DFT results

| Compound | Case | Theory | Remark | Result |
|---|---|---|---|---|
| clean m-HfO₂(1̄11) | C atom (bonded to 2 O and C, and to O of the surface) of intact adsorbed CF3COOH, adsorbed at an areal density of 0.76/nm² | PBEsol ΔSCF on r2SCAN+rVV10 geometries | its lab check passed, but had no case like this; at best metastable, as a reacted form is lower; a bond of the surface opens | C 1s binding energy (referenced to the vacuum level of the adsorbate-free surface, calibrated to one measured line) 294.69 eV |
| bare Ir(111) | C atom (in C10H9Co2O4; bonded to O and Co; one of 2 alike) of reacted dicobalt hexacarbonyl tert-butylacetylene (split into C10H9Co2O4 (on Ir), 2 × CO (on Ir) and H (on Ir)), coverage 0.63 per nm² | PBEsol ΔSCF on r2SCAN+rVV10 geometries | its lab check passed, but had no case like this; other products may be lower | EB(C 1s) (EF = 0, calibrated to one experimental line) 285.80 eV |
| bare NiSi(010), in the setting Pnma, whose b is the shortest axis | C atom (bonded to H and 2 C, and to Si of the surface) of intact adsorbed pyrrole, coverage 0.89 per nm² | PBEsol ΔSCF on r2SCAN+rVV10 geometries | its lab check passed, but had no case like this; the thin slab distorts; the surface is metastable, as it has a lower form | EB(C 1s) (EF = 0, calibrated to one experimental line) 284.66 eV |
| clean m-ZrO₂(1̄11) | C atom (bonded to 3 H and N; C-N 1.46 Å; one of 7 alike) of intact adsorbed Ti(NMe2)4, adsorbed at an areal density of 0.75/nm² | r2SCAN ΔSCF on r2SCAN+rVV10 geometries | its lab check passed, but had no case like this | C 1s binding energy (referenced to the vacuum level of the adsorbate-free surface, calibrated to one measured line) 290.31 eV |